Calculated properties

Pd12MgLa3 (space group P4/mmm) by r2SCAN → states at the Fermi level 0.47 per eV per atom